Simulation summary

r2SCAN+rVV10 predicts that Hg2Tl7 intermetallic (C2/m) has a bulk modulus of 36 GPa.
r2SCAN predicts that Zr3Rh intermetallic (I-42m) (non-spin-polarized) has a volume of 20.6 Å³/atom.